the vapor-phase exchange reaction of Sn(CH3)4 with SiH3N(CH3)2 yielding Sn(N(CH3)2)(CH3)3 and SiH3CH3 was studied in transition-state theory with Eckart tunneling on ωB97M-V//ωB97X-D3(BJ) (remark: not checked against measurements), where its log10 of the fraction of collisions leading to reaction at 100 °C (high-pressure limit) equals -29.8, its log10 of the fraction of collisions leading to reaction at 200 °C (high-pressure limit) equals -24.9, its log10 of the fraction of collisions leading to reaction at 300 °C (high-pressure limit) equals -21.7 and its log10 of the fraction of collisions leading to reaction at 400 °C (high-pressure limit) equals -19.5.
Within transition-state theory with Eckart tunneling on ωB97M-V//ωB97X-D3(BJ), the gas-phase abstraction Ti(N(CH3)2)2Cl2 + CH3 → Ti(N(CH3)2)2Cl + CH3Cl (remark: not checked against measurements) is found to have a log10 of the fraction of collisions leading to reaction at 100 °C (high-pressure limit) of -16.2, a log10 of the fraction of collisions leading to reaction at 200 °C (high-pressure limit) of -13.7, a log10 of the fraction of collisions leading to reaction at 300 °C (high-pressure limit) of -12.1 and a log10 of the fraction of collisions leading to reaction at 400 °C (high-pressure limit) of -11.0.
Within transition-state theory with Eckart tunneling on ωB97M-V//ωB97X-D3(BJ), the gas-phase abstraction IrCl(CO)3 + SiH3 → Ir(CO)3 + SiH3Cl (remark: not checked against measurements; in ωB97M-V at 300 °C it's limited by collisions, so only an upper bound; overstated, as the saddle lies below the reactants; strong spin-orbit coupling is left out) is found to have a log10 of the fraction of collisions leading to reaction at 100 °C (high-pressure limit) of 0.0, a log10 of the fraction of collisions leading to reaction at 200 °C (high-pressure limit) of 0.0, a log10 of the fraction of collisions leading to reaction at 300 °C (high-pressure limit) of -0.2 and a log10 of the fraction of collisions leading to reaction at 400 °C (high-pressure limit) of -0.6.
Within transition-state theory with Eckart tunneling on ωB97M-V//ωB97X-D3(BJ), the gas-phase reaction HfCpCl3 + SiH3OSiOSiH3 → Hf(SiCl(OSiH3)2)CpCl2 (second reactant: a molecular model of a twofold Si, which is a silylene; surface modeled: silica) (remark: not checked against measurements; another of the model's groups binds in the highest saddle, which may lie too low; overstated, as the saddle lies below the reactants) is found to have a log10 of the fraction of collisions leading to reaction at 100 °C (high-pressure limit) of -2.8.